Simulation summary

Within DFT (r2SCAN), orthorhombic Ba2ZnGe3 [Fmmm] is found to have a colour CIELAB (L*) of 71, a colour CIELAB (a*) of -5, a colour CIELAB (b*) of 3 and a colour CIELAB (C*) of 6. Within DFT (r2SCAN), monoclinic CuAg2In4 [C2/m] is found to have a colour CIELAB (L*) of 92, a colour CIELAB (a*) of 0.00, a colour CIELAB (b*) of 0.00 and a colour CIELAB (C*) of 0.00. Within DFT (r2SCAN), orthorhombic Zr2In3 [Fdd2] is found to have a colour CIELAB (L*) of 76, a colour CIELAB (a*) of 2, a colour CIELAB (b*) of 1 and a colour CIELAB (C*) of 2. Within DFT (r2SCAN), tetragonal PtCuAg [I4mm] is found to have a colour CIELAB (L*) of 83, a colour CIELAB (a*) of -4, a colour CIELAB (b*) of 6 and a colour CIELAB (C*) of 7. Ta3Nb4Mo [P4/mmm] was studied in DFT (r2SCAN), where its colour CIELAB (L*) equals 78, its colour CIELAB (a*) equals 1, its colour CIELAB (b*) equals -1 and its colour CIELAB (C*) equals 1. monoclinic Rh5Ir2Pt5 [C2/m] was studied in DFT (r2SCAN), where its colour CIELAB (L*) equals 91, its colour CIELAB (a*) equals 0.00, its colour CIELAB (b*) equals 3 and its colour CIELAB (C*) equals 3. cubic ScPdAgZn [F-43m] was studied in DFT (r2SCAN), where its colour CIELAB (L*) equals 67, its colour CIELAB (a*) equals 16, its colour CIELAB (b*) equals 4 and its colour CIELAB (C*) equals 17. Within DFT (r2SCAN), ScIrGe [Pnma] is found to have a colour CIELAB (L*) of 74, a colour CIELAB (a*) of 2, a colour CIELAB (b*) of 1 and a colour CIELAB (C*) of 2. hexagonal LaZn2 [P6/mmm] was studied in DFT (r2SCAN), where its colour CIELAB (L*) equals 83, its colour CIELAB (a*) equals -5, its colour CIELAB (b*) equals 4 and its colour CIELAB (C*) equals 7. Within DFT (r2SCAN), tetragonal Zr2Nb2Rh [I4/mmm] is found to have a colour CIELAB (L*) of 82, a colour CIELAB (a*) of 1, a colour CIELAB (b*) of 2 and a colour CIELAB (C*) of 3. Within DFT (r2SCAN), orthorhombic Y2Ir2Cu [Immm] is found to have a colour CIELAB (L*) of 74, a colour CIELAB (a*) of 1, a colour CIELAB (b*) of -2 and a colour CIELAB (C*) of 3. tetragonal ScCrAl5 [P4/mmm] was studied in DFT (r2SCAN), where its colour CIELAB (L*) equals 82, its colour CIELAB (a*) equals 3, its colour CIELAB (b*) equals 7 and its colour CIELAB (C*) equals 8. tetragonal LaMnAuGe2 [I-4m2] was studied in DFT (r2SCAN), where its colour CIELAB (L*) equals 76, its colour CIELAB (a*) equals -3, its colour CIELAB (b*) equals -2 and its colour CIELAB (C*) equals 3. Within DFT (r2SCAN), CoS2 [Pnnm] is found to have a colour CIELAB (L*) of 68, a colour CIELAB (a*) of -2, a colour CIELAB (b*) of -2 and a colour CIELAB (C*) of 2. tetragonal LaIrC [P4_2/mmc] was studied in DFT (r2SCAN), where its colour CIELAB (L*) equals 75, its colour CIELAB (a*) equals 3, its colour CIELAB (b*) equals 11 and its colour CIELAB (C*) equals 12. Tl [P63/mmc] was studied in DFT (r2SCAN), where its colour CIELAB (L*) equals 91, its colour CIELAB (a*) equals 1, its colour CIELAB (b*) equals -3 and its colour CIELAB (C*) equals 3. Y3Cu2In9 [Immm] was studied in DFT (r2SCAN), where its colour CIELAB (L*) equals 82, its colour CIELAB (a*) equals 2, its colour CIELAB (b*) equals -1 and its colour CIELAB (C*) equals 2. Within DFT (r2SCAN), orthorhombic InSn4 [Cmmm] is found to have a colour CIELAB (L*) of 95, a colour CIELAB (a*) of -1, a colour CIELAB (b*) of -1 and a colour CIELAB (C*) of 2. Within DFT (r2SCAN), orthorhombic LaAu2In4 [Pnma] is found to have a colour CIELAB (L*) of 83, a colour CIELAB (a*) of 1, a colour CIELAB (b*) of 0.00 and a colour CIELAB (C*) of 1. tetragonal HfTiPd4Zn2 [P4/mmm] was studied in DFT (r2SCAN), where its colour CIELAB (L*) equals 72, its colour CIELAB (a*) equals 4, its colour CIELAB (b*) equals 4 and its colour CIELAB (C*) equals 6. Within r2SCAN+rVV10, cubic GdSb [Fm-3m] is found to have a colour CIELAB (L*) of 69, a colour CIELAB (a*) of 2, a colour CIELAB (b*) of 3 and a colour CIELAB (C*) of 4. hexagonal RuRh [P-6m2] was studied in DFT (r2SCAN), where its colour CIELAB (L*) equals 89, its colour CIELAB (a*) equals 0.00, its colour CIELAB (b*) equals 1 and its colour CIELAB (C*) equals 1. Ca3Pd2Zn4 [C2/m] was studied in DFT (r2SCAN), where its colour CIELAB (L*) equals 87, its colour CIELAB (a*) equals -4, its colour CIELAB (b*) equals 9 and its colour CIELAB (C*) equals 9. Within DFT (r2SCAN), BaMgSn3 [I4mm] is found to have a colour CIELAB (L*) of 79, a colour CIELAB (a*) of -2, a colour CIELAB (b*) of -3 and a colour CIELAB (C*) of 4.